DFT results

Q: What does DFT-PBEsol give for the ledge along [010] on the (100) surface terminated by the Al layer of ruthenium monoaluminide (space group Pm-3m) (single-height step on vicinal (201) with 6.0 Å wide terraces, no reconstruction, PBEsol lowest-energy edge at midpoint chemical potentials, minimum coordination number 6 at Al, 0.5 extra Al atoms per repeat unit with respect to the bulk and terraces) (remark: the same calculation in r2SCAN+rVV10 missed its lab check)?
A: The step formation energy per period (chemical potentials midway between the pure elements' limits) is 973 meV, the step formation energy per length (chemical potentials midway between the pure elements' limits) is 326.6 meV/Å, the step formation energy per period (Ru-rich, at pure Ru's chemical potential) is 1280 meV and the step formation energy per period (Al-rich, at pure Al's chemical potential) is 665 meV.

Q: What does RPBE on rescaled PBEsol geometries give for the step running along the [011] direction on the (100) facet of titanium(III) nitride (space group Fm-3m) (single-height step on vicinal (5 -1 1) with 7.4 Å wide terraces, no reconstruction, PBEsol lowest-energy edge at midpoint chemical potentials, minimum coordination number 3 at N, 0.5 extra N atoms per repeat unit with respect to the bulk and terraces) (remark: the same calculation in r2SCAN+rVV10 missed its lab check)?
A: The step formation energy per period (chemical potentials midway between the pure elements' limits) is 899 meV, the step formation energy per length (chemical potentials midway between the pure elements' limits) is 296.9 meV/Å, the step formation energy per period (Ti-rich, at pure Ti's chemical potential) is 1666 meV and the step formation energy per period (N-rich, at pure N's chemical potential) is 132 meV.

Task: estimate the RPBE on rescaled PBEsol geometries result for the open step along [11-2] on the (111) surface of NiSi2 (fluorite structure, unreconstructed, terrace ending in a whole Si-Ni-Si layer, one layer high, from the vicinal (021) surface with terraces 3.8 Å wide, third lowest-energy edge termination in PBEsol at midway chemical potentials, whose least coordinated atom is Si with 4 neighbours, stoichiometric) (remark: the same calculation in r2SCAN+rVV10 missed its lab check).
Answer: step formation energy per period 1220 meV and step formation energy per length 181.9 meV/Å

Task: estimate the DFT-PBEsol result for the step running along the [1-11] direction on the (110) facet of wolfram (space group Im-3m) (one atomic layer in height, derived from (5 4 -1) without reconstruction, steps separated by terraces of width 11.6 Å) (remark: the same calculation in r2SCAN+rVV10 missed its lab check).
Answer: step formation energy per period 548 meV and step formation energy per length 200.3 meV/Å

Task: estimate the r²SCAN+rVV10 on rescaled PBEsol geometries result for the type A step (close-packed edge, {100}-type riser) between (111) terraces of cobalt disilicide (cubic fluorite, unreconstructed, terrace termination: full Si-Co-Si layer, step height: one layer, vicinal plane: (113), terrace width: 5.4 Å, edge: lowest in PBEsol energy at midpoint μ, least coordinated edge atom: Si (CN 5), Si excess over bulk and terraces: 1 per period) (remark: this method missed its lab check).
Answer: step formation energy per period (chemical potentials midway between the pure elements' limits) 923 meV, step formation energy per length (chemical potentials midway between the pure elements' limits) 245.9 meV/Å, step formation energy per period (Co-rich, at pure Co's chemical potential) 1247 meV and step formation energy per period (Si-rich, at pure Si's chemical potential) 598 meV

Q: What does RPBE on rescaled PBEsol geometries give for the step running along the [1-10] direction on the (110) facet of copper (space group Fm-3m) (one atomic layer in height, derived from (5 5 -1) without reconstruction, steps separated by terraces of width 8.9 Å) (remark: the same calculation in r2SCAN+rVV10 missed its lab check)?
A: The step formation energy per period is -1 meV and the step formation energy per length is -0.2 meV/Å.

Task: estimate the DFT-PBEsol result for the step along [011] on the Al-ended (100) surface of NiAl (space group Pm-3m) (unreconstructed, one layer high, from the vicinal (5 -1 1) surface with terraces 10.1 Å wide, second lowest-energy edge termination in PBEsol at midway chemical potentials, whose least coordinated atom is Al with 6 neighbours, stoichiometric) (remark: the same calculation in r2SCAN+rVV10 missed its lab check).
Answer: step formation energy per period 413 meV and step formation energy per length 101.9 meV/Å

Task: estimate the r²SCAN+rVV10 on rescaled PBEsol geometries result for the step along [-12-10] on the (10-10) surface of Ru (space group P63/mmc) (unreconstructed, terrace ending in a close pair of planes, one layer high, from the vicinal (20-21) surface with terraces 8.5 Å wide, lowest-energy edge termination in PBEsol, whose least coordinated atom is Ru with 8 neighbours) (remark: this method missed its lab check).
Answer: step formation energy per period 296 meV and step formation energy per length 109.8 meV/Å

Task: estimate the LDA on rescaled PBEsol geometries result for the step running along the [1-11] direction on the (110) facet of molybdenum (space group Im-3m) (one atomic layer in height, derived from (5 4 -1) without reconstruction, steps separated by terraces of width 11.5 Å) (remark: the same calculation in r2SCAN+rVV10 missed its lab check).
Answer: step formation energy per period 458 meV and step formation energy per length 169.8 meV/Å

Task: estimate the RPBE on rescaled PBEsol geometries result for the close-packed B-type step (triangular microfacet) on the (111) surface of metallic rhodium (space group Fm-3m) (one atomic layer in height, derived from (331) without reconstruction, steps separated by terraces of width 5.4 Å) (remark: the same calculation in r2SCAN+rVV10 missed its lab check).
Answer: step formation energy per period 414 meV and step formation energy per length 152.3 meV/Å

Q: What does DFT-PBEsol give for the B step (close-packed, with a triangular microfacet) on the (111) surface of Al (space group Fm-3m) (unreconstructed, one layer high, from the vicinal (775) surface with terraces 15.6 Å wide) (remark: the same calculation in r2SCAN+rVV10 missed its lab check)?
A: The step formation energy per period is 260 meV and the step formation energy per length is 91.7 meV/Å.